Simulation summary

Compound  Case  Theory  Remark  Zero-point correction to the reaction energy (to the separated products) [eV]
a-SiO2 at a surface coverage of 4.1 OH/nm²  reaction O-H* + O-Sn(iPr)(NMe2)2* → (O)2Sn(iPr)(NMe2)* + HNMe2 (later ligand exchange; following O-H* + Sn(iPr)(NMe2)3 → O-Sn(iPr)(NMe2)2* + HNMe2; the grafted Sn is bonded to one O of the surface), periodic cell with a 1.45 nm² cross section  r2SCAN+rVV10  may be largely strain; one patch of a glass that a learned potential made  -0.02